Simulation summary

crystal	method	remark	result
amorphous boron silicon oxynitride (Si/(B+Si) = 0.44, N/(N+O) = 0.06)	r2SCAN+rVV10	a learned potential made the glass	mean Born charge (B) 2.20 e; mean Born charge (N) -1.83 e; mean Born charge (O) -1.57 e; mean Born charge (Si) 3.26 e
amorphous Sn0.6In0.4O1.8	r2SCAN+rVV10	a learned potential made the glass	mean Born charge (In) 3.37 e; mean Born charge (O) -2.10 e; mean Born charge (Sn) 4.04 e
amorphous Ge26Si7Te67	r2SCAN+rVV10	a learned potential made the glass	mean Born charge (Ge) 1.98 e; mean Born charge (Si) 2.02 e; mean Born charge (Te) -0.98 e
amorphous Si0.76Mg0.24O1.76	r2SCAN+rVV10	a learned potential made the glass	mean Born charge (Mg) 1.98 e; mean Born charge (O) -1.63 e; mean Born charge (Si) 3.15 e
amorphous Sb20Ge16Se64	r2SCAN+rVV10	a learned potential made the glass	mean Born charge (Ge) 2.51 e; mean Born charge (Sb) 2.88 e; mean Born charge (Se) -1.53 e
amorphous Ge0.39Si0.11S0.5	r2SCAN+rVV10	a learned potential made the glass	mean Born charge (Ge) 1.54 e; mean Born charge (S) -1.80 e; mean Born charge (Si) 2.70 e
amorphous Zn58Ga24Mg18 oxide	r2SCAN+rVV10	a learned potential made the glass	mean Born charge (Ga) 2.76 e; mean Born charge (Mg) 2.04 e; mean Born charge (O) -1.98 e; mean Born charge (Zn) 2.05 e
amorphous Nb0.6Ti0.19Hf0.13Zr0.08O2.3	r2SCAN+rVV10	a learned potential made the glass	mean Born charge (Hf) 5.65 e; mean Born charge (Nb) 6.18 e; mean Born charge (O) -2.54 e; mean Born charge (Ti) 4.96 e; mean Born charge (Zr) 5.57 e
amorphous B37Si32Ca31 oxide	r2SCAN+rVV10	a learned potential made the glass	mean Born charge (B) 2.19 e; mean Born charge (Ca) 2.36 e; mean Born charge (O) -1.70 e; mean Born charge (Si) 3.13 e
amorphous Ta0.56W0.25Ge0.19O2.53	r2SCAN+rVV10	a learned potential made the glass	mean Born charge (Ge) 4.03 e; mean Born charge (O) -2.22 e; mean Born charge (Ta) 6.27 e; mean Born charge (W) 5.50 e
amorphous Sn0.76Mg0.18Ga0.06O1.79	r2SCAN+rVV10	a learned potential made the glass	mean Born charge (Ga) 3.02 e; mean Born charge (Mg) 2.17 e; mean Born charge (O) -2.04 e; mean Born charge (Sn) 4.05 e
amorphous Sn0.65In0.26Al0.09O1.825	r2SCAN+rVV10	a learned potential made the glass	mean Born charge (Al) 2.88 e; mean Born charge (In) 3.36 e; mean Born charge (O) -2.07 e; mean Born charge (Sn) 4.06 e